DFT results

a shorted capacitor of polar (Pca21) HfO2 (001) between Si-ended WSi2(001) electrodes, 8 cation planes thick, tetragonal WSi2 strained to fit the film, abrupt single-domain model, polarization counted from cubic fluorite by r²SCAN+rVV10 (remark: not checked against measurements) → minimum in-plane principal strain applied to the electrode to match the film (positive for tension) -1.1 %, principal strain ε_max of the electrode constrained to the film lattice (negative if compressive) 3.0 %
metal–ferroelectric–metal stack (P4mm PbTiO3 (001) film, TiN (001) electrodes, short-circuited), 17 cation planes thick, ending in PbO, rock-salt TiN strained to fit the film, abrupt single-domain model by r²SCAN+rVV10 (remark: not checked against measurements) → minimum in-plane principal strain applied to the electrode to match the film (positive for tension) -8.1 %, principal strain ε_max of the electrode constrained to the film lattice (negative if compressive) -8.1 %
a shorted capacitor of wurtzite Al0.67Sc0.33N (0001) between Al(111) electrodes, 6 cation planes thick, ordered alloy with zigzag chains of the rarer cation, fcc Al strained to fit the film, abrupt single-domain model by r²SCAN+rVV10 (remark: not checked against measurements) → minimum in-plane principal strain applied to the electrode to match the film (positive for tension) 0.0 %, principal strain ε_max of the electrode constrained to the film lattice (negative if compressive) 0.5 %
P4mm PbTiO3(001) ferroelectric capacitor with SrO-terminated SrIrO3(001) top and bottom electrodes in short circuit, TiO2-terminated film of 17 cation planes, cubic perovskite SrIrO3 electrodes coherently strained to the film, sharp interfaces, monodomain by r²SCAN+rVV10 (remark: not checked against measurements) → minimum in-plane principal strain applied to the electrode to match the film (positive for tension) -2.1 %, principal strain ε_max of the electrode constrained to the film lattice (negative if compressive) -2.1 %
a shorted capacitor of polar (Pca21) Hf0.5Zr0.5O2 (001) between W(110) electrodes, 8 cation planes thick, ordered alloy, bcc W strained to fit the film, abrupt single-domain model, polarization counted from cubic fluorite by r²SCAN+rVV10 (remark: not checked against measurements) → minimum in-plane principal strain applied to the electrode to match the film (positive for tension) 0.3 %, principal strain ε_max of the electrode constrained to the film lattice (negative if compressive) 2.1 %
tetragonal P42/nmc ZrO2 (100) film sandwiched between Mo(110) electrodes under short-circuit conditions, 8 cation planes thick, clamped to the polar phase's lattice, pseudocubic indices, fourfold axis in the plane along the polar phase's long axis, bcc Mo strained to fit the film, abrupt single-domain model by r²SCAN+rVV10 (remark: not checked against measurements) → minimum in-plane principal strain applied to the electrode to match the film (positive for tension) 1.2 %, principal strain ε_max of the electrode constrained to the film lattice (negative if compressive) 3.0 %
Ag/o-ZrO2/Ag stack in short circuit ((001)-oriented Pca2_1 film, (111)-oriented metal), 8 cation layers thick, fcc Ag strained to match the film, abrupt interfaces, single domain, polarization referenced to cubic fluorite by r²SCAN+rVV10 (remark: not checked against measurements) → minimum in-plane principal strain applied to the electrode to match the film (positive for tension) 5.1 %, principal strain ε_max of the electrode constrained to the film lattice (negative if compressive) 5.3 %
(0001)-oriented wurtzite Al0.67Sc0.33N between short-circuited titanium-terminated TiN(111) electrodes, 8 cation planes across the film, ordered cation sublattice with zigzag chains of the minority species, film's in-plane lattice imposed on NaCl-type TiN, no domain walls by r²SCAN+rVV10 (remark: not checked against measurements) → minimum in-plane principal strain applied to the electrode to match the film (positive for tension) -5.6 %, principal strain ε_max of the electrode constrained to the film lattice (negative if compressive) -5.1 %
Ru/o-Hf0.5Zr0.5O2/Ru stack in short circuit ((111)-oriented Pca2_1 film, (0001)-oriented metal), 6 cation planes thick, ordered alloy, at -2% biaxial strain, hcp Ru strained to fit the film, abrupt single-domain model, polarization counted from cubic fluorite by r²SCAN+rVV10 (remark: not checked against measurements) → minimum in-plane principal strain applied to the electrode to match the film (positive for tension) -2.1 %, principal strain ε_max of the electrode constrained to the film lattice (negative if compressive) 0.5 %
orthorhombic (Pca2_1) ZrO2(111) ferroelectric capacitor with N-terminated MoN(0001) electrodes at zero bias, film: 6 cation layers, single domain, electrodes: NiAs-type MoN strained to film, interfaces: abrupt, polarization reference: cubic fluorite by r²SCAN+rVV10 (remark: not checked against measurements) → minimum in-plane principal strain applied to the electrode to match the film (positive for tension) -5.0 %, principal strain ε_max of the electrode constrained to the film lattice (negative if compressive) -2.5 %
Ir/o-Hf0.5Zr0.5O2/Ir stack in short circuit ((001)-oriented Pca2_1 film, (111)-oriented metal), 8 cation layers, ordered cation arrangement, fcc iridium pseudomorphic to the film, single ferroelectric domain, abrupt junctions, P relative to centrosymmetric cubic fluorite by r²SCAN+rVV10 (remark: not checked against measurements) → minimum in-plane principal strain applied to the electrode to match the film (positive for tension) -6.7 %, principal strain ε_max of the electrode constrained to the film lattice (negative if compressive) 1.9 %
a shorted capacitor of polar (Pca21) Hf0.5Zr0.5O2 (001) between Ti-ended TiN(111) electrodes, 6 cation planes thick, ordered alloy, rock-salt TiN strained to fit the film, abrupt single-domain model, polarization counted from cubic fluorite by r²SCAN+rVV10 (remark: not checked against measurements) → minimum in-plane principal strain applied to the electrode to match the film (positive for tension) 1.2 %, principal strain ε_max of the electrode constrained to the film lattice (negative if compressive) 1.4 %
short-circuited Ir(001)/PbTiO3(001)/Ir(001) capacitor with a tetragonal P4mm film, 17 cation planes thick, ending in TiO2, fcc Ir strained to fit the film, abrupt single-domain model by r²SCAN+rVV10 (remark: not checked against measurements) → minimum in-plane principal strain applied to the electrode to match the film (positive for tension) 0.8 %, principal strain ε_max of the electrode constrained to the film lattice (negative if compressive) 0.8 %
a shorted capacitor of wurtzite Al0.67Sc0.33N (0001) between Ta-ended TaC(111) electrodes, 8 cation planes thick, ordered alloy with zigzag chains of the rarer cation, rock-salt TaC strained to fit the film, abrupt single-domain model by r²SCAN+rVV10 (remark: not checked against measurements) → minimum in-plane principal strain applied to the electrode to match the film (positive for tension) 3.3 %, principal strain ε_max of the electrode constrained to the film lattice (negative if compressive) 3.8 %
a shorted capacitor of wurtzite Zn0.67Mg0.33O (0001) between N-ended NbN(111) electrodes, 8 cation planes thick, ordered alloy with zigzag chains of the rarer cation, rock-salt NbN strained to fit the film, abrupt single-domain model by r²SCAN+rVV10 (remark: not checked against measurements) → minimum in-plane principal strain applied to the electrode to match the film (positive for tension) 4.0 %, principal strain ε_max of the electrode constrained to the film lattice (negative if compressive) 4.0 %
short-circuited Pd(001)/PbTiO3(001)/Pd(001) capacitor with a tetragonal P4mm film, 16 cation planes thick, ending in TiO2 below and PbO above, fcc Pd strained to fit the film, abrupt single-domain model by r²SCAN+rVV10 (remark: not checked against measurements) → minimum in-plane principal strain applied to the electrode to match the film (positive for tension) -0.5 %, principal strain ε_max of the electrode constrained to the film lattice (negative if compressive) -0.5 %